Calculated properties

KNa3S4O10 (space group Pm); BLYP (remark: doubtful: it includes the strain energy of another functional's geometry); energy of formation -1.52 eV/atom